| crystal | space group | functional | bulk modulus [GPa] |
|---|---|---|---|
| MgYAu2Zn2 | P-3m1 | GGA-PBEsol | 93 |